First-principles data

Hf₂Si₂PI (space group P4mm) by GGA-PBE => electronic density of states near the Fermi level (within about 0.4 eV) 0.284 states/eV per atom
orthorhombic HgO by r²SCAN+D3(BJ) => calculated width of the largest electronic gap close to E_F 1.556 eV, calculated E_LUMO − E_HOMO 1.556 eV; vs experiment: band gap 2.15 eV (300 K)
Zr₃Ge₃N₈ (space group C2) by HSEsol => calculated width of the largest electronic gap close to E_F 2.661 eV, calculated E_LUMO − E_HOMO 2.661 eV
marcasite FeTe₂ by DFT-LDA (remark: doubtful: it includes the strain energy of another functional's geometry) => E_f -0.30 eV/atom; vs experiment: formation enthalpy -17.2 kcal/mol (298 K)
TlIn2P3 (space group P3m1), (11-20) surface, 4.2 Å film by GGA-PBEsol => E_vac − E_CBM 3.75 eV
WMo3N4 (space group P-6m2), neutral Mo vacancy (site 1 of 2), 32-atom cell by GGA-PBE => electronic density of states near the Fermi level (within about 0.4 eV) 0.382 states/eV per atom
Sn3ZnO4 (space group Pm-3m) by RPBE => V/N 16.0 Å³ per atom
(111) fcc Ni surface, 10.2 Å thin film by GGA-PBE => magnetization M 0.65 μB/atom